Within r2SCAN molecular dynamics, the recoil ejection of HfCl4 from the surface of rearranged form of bare monoclinic HfO2(001), then modified (O replaced by 2 Cl: 5.7 per nm²) (kick along the outward normal to the group HfCl4 as a whole with ligands that it shared with its neighbours, which has 2 Hf-O and 3 Cl-Hf bonds to the surface and whose Hf lies 2.26 Å below the highest atom, 1.06 nm² cell at 0 K, one trajectory after a recoil of 6.713 eV) (remark: may be off, as the trajectory didn't conserve energy well) is found to have a vertical displacement of HfCl4 at 806.02 fs of 3.51 Å, a vertical displacement of HfCl4 at 893.02 fs of 4.01 Å, a vertical displacement of HfCl4 at 980.01 fs of 4.52 Å and a vertical displacement of HfCl4 at 1064.01 fs of 5.01 Å.